Crystal, Symmetry, Method, Volume-specific absorption cross-section σ_abs/V of a small sphere in H₂O (400–700 nm) [μm²/μm³], Volume-specific absorption cross-section σ_abs/V of a small sphere in H₂O (700–1350 nm) [μm²/μm³]
CaNb₂Al₄, "I4/mmm, #139", DFT (r2SCAN), 15, 6.9